calcium-doped tetragonal ZrO₂ (space group P42/nmc) with Ca on 3.12% of its cation sites and compensating vacancies on 1.56% of its O sites, in-plane lattice fixed to the polar phase's (001) plane at 0% biaxial strain, most stable orientation of this phase, one Zr₃₁CaO₆₃ special quasirandom structure; r2SCAN+rVV10; mean Bader charge of Ca 1.58 e; mean Bader charge of Zr 2.69 e; mean Bader charge of O -1.35 e
polar orthorhombic (Pca21) HfO2 with Ca on 3.12% of the cation sites and compensating vacancies on 1.56% of the O sites, clamped to the polar phase's (001) plane at -3% biaxial strain, in its own lowest orientation, one quasi-random Hf31CaO63 cell; r2SCAN+rVV10; mean Bader charge of Ca 1.57 e; mean Bader charge of Hf 2.72 e; mean Bader charge of O -1.36 e